Simulation summary

[r²SCAN] GeN (space group P3m1): density = 4.92 g/cm3, formation energy with respect to competing phases = 191 meV atom⁻¹, crystal binding energy relative to isolated atoms = 4.29 eV atom⁻¹
[OFR2] Mn2BeAl (space group F-43m): heat of formation = -0.16 eV atom⁻¹
[r²SCAN] LaAlSi2 (space group P-3m1): heat of formation = -0.56 eV atom⁻¹
[HSE06+D3] Cu2ZnMn3O8 (space group P4332): theoretical E_g^dir = 1.28 eV, density = 5.76 g/cm3
[r²SCAN] Sc2VFe3 (space group P63/mmc): bulk modulus K = 98 GPa
[r²SCAN] Be4Si2BPN8 (space group P1): bulk modulus K = 253 GPa
[PBE0] Ni2FeSbO6 (space group R3): theoretical band gap = 4.07 eV
[r²SCAN] Mg3VCoNi (space group F-43m): cell volume per atom = 15.5 Å^3/atom
[r2SCAN+rVV10] Bi2NiSiS6 (space group P21/c): theoretical band gap = 1.03 eV
[r²SCAN] MoGaB (space group P-3m1): cell volume per atom = 12.5 Å^3/atom
[r²SCAN] Zr2IrPtGeSb (space group Pmm2): density = 10.35 g/cm3, formation energy with respect to competing phases = 28 meV atom⁻¹, crystal binding energy relative to isolated atoms = 6.19 eV atom⁻¹
[r2SCAN+rVV10] AlGe5Bi2 (space group Pmm2): density = 6.97 g/cm3, formation energy with respect to competing phases = 63 meV atom⁻¹, crystal binding energy relative to isolated atoms = 3.58 eV atom⁻¹, density of states at the Fermi level = 0.21 per eV per atom